Calculated properties

CaSr3Zn2 (space group P4mm) by LDA -> mean density of states in a window of roughly ±0.2 eV centred on E_F 0.736 states/eV per atom